Simulation summary

reaction iPr-dad* → 2 CH3CH(CH3)NCH* on Ni/Si-terminated NiSi(111), iPr-dad: 1,4-diisopropyl-1,4-diazabutadiene by rev-vdW-DF2 (remark: the barrier may be too low, as DFT didn't follow the whole path) => length of the breaking C-C bond at the TS 2.20 Å, modulus of the imaginary harmonic frequency of the transition structure on a rigid slab 220 cm^-1, net atomic Bader charges summed over the adsorbate in the transition state -2.27 e, ΔZPE‡ (forward) -0.06 eV
formation of 2 CCC* from open-chain C6* on the Rh(111) slab, chain-C6: a chain of bare carbon atoms by rev-vdW-DF2 (remark: the surface itself rearranges) => length of the breaking C-C bond at the TS 2.05 Å, modulus of the imaginary harmonic frequency of the transition structure on a rigid slab 408 cm^-1, net atomic Bader charges summed over the adsorbate in the transition state -1.24 e, ΔZPE‡ (forward) -0.05 eV
CF3C(O)CC(CF3)O* dissociation into CC(CF3)O* and CF3CO* on Ru(0001) by rev-vdW-DF2 => length of the breaking C-C bond at the TS 1.93 Å, modulus of the imaginary harmonic frequency of the transition structure on a rigid slab 328 cm^-1, net atomic Bader charges summed over the adsorbate in the transition state -1.51 e, ΔZPE‡ (forward) -0.05 eV
reaction C2H4* → 2 CH2* on Mo/N-terminated β-Mo2N(001) by rev-vdW-DF2 => length of the breaking C-C bond at the TS 2.35 Å, modulus of the imaginary harmonic frequency of the transition structure on a rigid slab 285 cm^-1, net atomic Bader charges summed over the adsorbate in the transition state -0.94 e, ΔZPE‡ (forward) -0.05 eV
decomposition of adsorbed CHC to adsorbed CH and adsorbed atomic carbon on the Ni(111) surface by rev-vdW-DF2 => length of the breaking C-C bond at the TS 1.96 Å, modulus of the imaginary harmonic frequency of the transition structure on a rigid slab 401 cm^-1, net atomic Bader charges summed over the adsorbate in the transition state -0.78 e, ΔZPE‡ (forward) -0.05 eV
CHC(C)CH* dissociation into CHCC* and CH* on Mo(111) by rev-vdW-DF2 (remark: the barrier may be too low, as DFT didn't follow the whole path) => length of the breaking C-C bond at the TS 2.07 Å, modulus of the imaginary harmonic frequency of the transition structure on a rigid slab 327 cm^-1, net atomic Bader charges summed over the adsorbate in the transition state -2.48 e, ΔZPE‡ (forward) -0.08 eV
dissociation of adsorbed CH3CH into adsorbed CH3 and CH on the Si-terminated Mo3Si(110) surface by rev-vdW-DF2 => length of the breaking C-C bond at the TS 2.10 Å, modulus of the imaginary harmonic frequency of the transition structure on a rigid slab 449 cm^-1, net atomic Bader charges summed over the adsorbate in the transition state -1.20 e, ΔZPE‡ (forward) -0.09 eV
dissociation step *CCCHCCC → *CCHCC + *C2 on the (110) facet of IrAl terminated by both Al and Ir by rev-vdW-DF2 => length of the breaking C-C bond at the TS 2.06 Å, modulus of the imaginary harmonic frequency of the transition structure on a rigid slab 505 cm^-1, net atomic Bader charges summed over the adsorbate in the transition state -2.34 e, ΔZPE‡ (forward) -0.07 eV
CHCN* dissociation into CH* and CN* on Cu(111) by rev-vdW-DF2 => length of the breaking C-C bond at the TS 2.02 Å, modulus of the imaginary harmonic frequency of the transition structure on a rigid slab 408 cm^-1, net atomic Bader charges summed over the adsorbate in the transition state -0.91 e, ΔZPE‡ (forward) -0.07 eV
CHCCH* dissociation into CHC* and CH* on Ir(111) by rev-vdW-DF2 => length of the breaking C-C bond at the TS 1.96 Å, modulus of the imaginary harmonic frequency of the transition structure on a rigid slab 617 cm^-1, net atomic Bader charges summed over the adsorbate in the transition state -0.61 e, ΔZPE‡ (forward) -0.08 eV
dissociation step *C2H5 → *CH3 + *CH2 on the (111) facet of Al3Sc terminated by both Al and Sc by rev-vdW-DF2 => length of the breaking C-C bond at the TS 2.18 Å, modulus of the imaginary harmonic frequency of the transition structure on a rigid slab 571 cm^-1, net atomic Bader charges summed over the adsorbate in the transition state -1.28 e, ΔZPE‡ (forward) -0.11 eV
dissociation step *CCHCHCHCCC → *CCHCHCHC + *C2 on the (110) facet of NiAl terminated by both Al and Ni by rev-vdW-DF2 => length of the breaking C-C bond at the TS 2.05 Å, modulus of the imaginary harmonic frequency of the transition structure on a rigid slab 302 cm^-1, net atomic Bader charges summed over the adsorbate in the transition state -3.33 e, ΔZPE‡ (forward) -0.07 eV
the reaction (Cp)* → CHCHCHCHCH* on Co/Si-terminated CoSi(100) by rev-vdW-DF2 (remark: the barrier may be too low, as DFT didn't follow the whole path) => length of the breaking C-C bond at the TS 2.30 Å, modulus of the imaginary harmonic frequency of the transition structure on a rigid slab 202 cm^-1, net atomic Bader charges summed over the adsorbate in the transition state -1.01 e, ΔZPE‡ (forward) -0.10 eV
the reaction CHCCHO* → HCO* + CHC* on Co(0001) by rev-vdW-DF2 => length of the breaking C-C bond at the TS 1.96 Å, modulus of the imaginary harmonic frequency of the transition structure on a rigid slab 332 cm^-1, net atomic Bader charges summed over the adsorbate in the transition state -1.11 e, ΔZPE‡ (forward) -0.06 eV
the reaction CCCCC* → CCC* + C2* on Si-terminated tetragonal WSi2(112) by rev-vdW-DF2 => length of the breaking C-C bond at the TS 2.35 Å, modulus of the imaginary harmonic frequency of the transition structure on a rigid slab 271 cm^-1, net atomic Bader charges summed over the adsorbate in the transition state -5.30 e, ΔZPE‡ (forward) -0.10 eV
the reaction CCCCC* → CCC* + C2* on Al/Co-terminated CoAl(110) by rev-vdW-DF2 => length of the breaking C-C bond at the TS 1.91 Å, modulus of the imaginary harmonic frequency of the transition structure on a rigid slab 452 cm^-1, net atomic Bader charges summed over the adsorbate in the transition state -2.92 e, ΔZPE‡ (forward) -0.06 eV
reaction C2* → 2 C* on Al-terminated γ-TiAl(110) by rev-vdW-DF2 (remark: the saddle has no imaginary mode on a rigid slab; the surface itself rearranges; the barrier may be too low, as DFT didn't follow the whole path) => length of the breaking C-C bond at the TS 2.30 Å, net atomic Bader charges summed over the adsorbate in the transition state -4.36 e, ΔZPE‡ (forward) -0.05 eV
CCN(a) → CN(a) + C(a) on RuSi(110) (CsCl prototype, Ru/Si termination) by rev-vdW-DF2 => length of the breaking C-C bond at the TS 2.05 Å, modulus of the imaginary harmonic frequency of the transition structure on a rigid slab 158 cm^-1, net atomic Bader charges summed over the adsorbate in the transition state -1.47 e, ΔZPE‡ (forward) -0.06 eV
CH3NCCH2* → CH3NC* + CH2* step on Si-terminated RhSi(011), MnP prototype, with b < a < c by rev-vdW-DF2 => length of the breaking C-C bond at the TS 2.01 Å, modulus of the imaginary harmonic frequency of the transition structure on a rigid slab 342 cm^-1, net atomic Bader charges summed over the adsorbate in the transition state -1.26 e, ΔZPE‡ (forward) -0.08 eV
reaction C2H2* → 2 CH* on Mo/Si-terminated tetragonal MoSi2(110) by rev-vdW-DF2 => length of the breaking C-C bond at the TS 2.02 Å, modulus of the imaginary harmonic frequency of the transition structure on a rigid slab 454 cm^-1, net atomic Bader charges summed over the adsorbate in the transition state -2.26 e, ΔZPE‡ (forward) -0.10 eV
dissociation step CCHCHCHC(ad) → CHCHCHC(ad) + C(ad) on a C54-TiSi2(131) slab terminated by Si and Ti atoms (lattice constants a < b < c) by rev-vdW-DF2 => length of the breaking C-C bond at the TS 2.35 Å, modulus of the imaginary harmonic frequency of the transition structure on a rigid slab 202 cm^-1, net atomic Bader charges summed over the adsorbate in the transition state -4.17 e, ΔZPE‡ (forward) -0.10 eV
dissociation of adsorbed CH2CH into adsorbed CH2 and CH on the Al-terminated RuAl(100) surface by rev-vdW-DF2 => length of the breaking C-C bond at the TS 2.37 Å, modulus of the imaginary harmonic frequency of the transition structure on a rigid slab 317 cm^-1, net atomic Bader charges summed over the adsorbate in the transition state -2.31 e, ΔZPE‡ (forward) -0.11 eV
C2(ads) → 2 C(ads) on CoSi2(110) (Co/Si termination) by rev-vdW-DF2 (remark: the surface itself rearranges) => length of the breaking C-C bond at the TS 2.17 Å, modulus of the imaginary harmonic frequency of the transition structure on a rigid slab 47 cm^-1, net atomic Bader charges summed over the adsorbate in the transition state -3.24 e, ΔZPE‡ (forward) -0.06 eV
CCCH2CH(O)CC* dissociation into CCCH2CHO* and C2* on W(110) by rev-vdW-DF2 (remark: the barrier may be too low, as DFT didn't follow the whole path) => length of the breaking C-C bond at the TS 2.35 Å, modulus of the imaginary harmonic frequency of the transition structure on a rigid slab 154 cm^-1, net atomic Bader charges summed over the adsorbate in the transition state -3.25 e, ΔZPE‡ (forward) -0.09 eV
the reaction CH2CCHCCH* → CH2CCHC* + CH* on Al-terminated θ-CuAl2(001) by rev-vdW-DF2 => length of the breaking C-C bond at the TS 2.15 Å, modulus of the imaginary harmonic frequency of the transition structure on a rigid slab 297 cm^-1, net atomic Bader charges summed over the adsorbate in the transition state -4.26 e, ΔZPE‡ (forward) -0.09 eV